DFT results

With r²SCAN+rVV10, we obtain for the point defect Ir<sub>Rh</sub> in hexagonal La<sub>7</sub>Rh<sub>3</sub> [P6<sub>3</sub>mc] (substitution level 1/12) (remark: doubtful: it includes the strain energy of another functional's geometry) a substitution energy of -0.20 eV.
With GGA-PBEsol, we obtain for the (100) surface of MgCd2Hg2Se5 [I-4m2] (6.5 Å film) an E<sub>vac</sub> − E<sub>CBM</sub> of 4.34 eV.
Calculations on a (1 0 1)-oriented tetragonal Mg<sub>2</sub>Pt surface [I4/mcm] (10.5 Å thick) with rMS-RPBEl (remark: doubtful: it includes the strain energy of another functional's geometry) yield a surface energy σ of 1.21 J/m².
With r²SCAN, we obtain for monoclinic Li<sub>6</sub>Ce<sub>2</sub>Bi<sub>3</sub>As [Cm] a net magnetization of 0.17 μB/atom.
Calculations on orthorhombic Au<sub>4</sub>Pd<sub>3</sub> [Immm] with r²SCAN yield a bulk modulus B<sub>0</sub> of 168 GPa.
Calculations on an atomically thin sheet of trigonal SbTeCl [P3m1] (layer count 3) with r²SCAN+D3(BJ) (remark: doubtful) yield a WF of 6.92 eV.
Calculations on the point defect B<sub>Si</sub> (site 3 of 5) in monoclinic Sn<sub>3</sub>Si<sub>5</sub>Ge<sub>8</sub> [Pm] (substitution level 1/10) with GGA-PBEsol yield a substitution energy of 1.02 eV.
With r²SCAN, we obtain for the point defect Mn<sub>Ta</sub> in cubic Ta<sub>3</sub>Ir [Pm-3n] (substitution level 1/24) a lattice constant a of 5.131 angstrom, a mean distance between the dopant and its 14 nearest neighbours of 2.963 angstrom and a volume change per atom of -0.870 %.
With r²SCAN, we obtain for Se substituting for Br in CsGeBiBr6 [P312] (1 in 18) (remark: doubtful: it includes the strain energy of another functional's geometry) a substitution energy of 1.70 eV.
With PET-OMAD-S (machine-learned potential), we obtain for rhombohedral Ru<sub>2</sub>Ir<sub>2</sub>CuAl<sub>3</sub> [R-3m] a mean atomic volume of 13.1 Å3/atom.
Calculations on a (1 1 0)-oriented tetragonal CdSn<sub>3</sub>Se<sub>4</sub> surface [P4/mmm] (5.9 Å thick) with GGA-PBEsol yield an E<sub>vac</sub> − E<sub>CBM</sub> of 3.85 eV.
With r²SCAN, we obtain for a (10-10)-oriented rhombohedral Pt<sub>3</sub>B<sub>2</sub> surface [R-3c] (5.1 Å thick) a mean nearest-neighbor separation of 2.041 angstrom, a separation of the film's two opposite outermost atomic planes of 3.528 angstrom and a minimum distance between any two atoms of 1.879 angstrom.
Calculations on the point defect V<sub>Sn</sub><sup>0</sup> (next to 3 Ge and 1 Sn) in monoclinic SnSiGe<sub>2</sub> [Pm] (32-atom host supercell) with HSE yield a calculated HOMO-LUMO gap of 0.000 eV.
Calculations on a (0 1 0)-oriented monoclinic NaMn<sub>3</sub>O<sub>6</sub> surface [C2/m] (8.4 Å thick) with r²SCAN+rVV10 yield a net magnetization of 1.00 μB/atom.
With r²SCAN, we obtain for tetragonal SrCaMg<sub>2</sub>Co<sub>2</sub>Ga<sub>4</sub> [P4/mmm] a mean atomic volume of 20.2 Å3/atom.
Calculations on tetragonal V<sub>4</sub>N<sub>3</sub> [I4/mmm] with GGA-PBEsol yield a mean atomic volume of 9.2 Å3/atom.